Calculated properties

| Compound | Symmetry | System | Theory | E_vac − E_F [eV] |
|---|---|---|---|---|
| Hf4AuZnC2 (11-20) | P-6m2 | film thickness 8.1 Å | r2SCAN | 3.38 |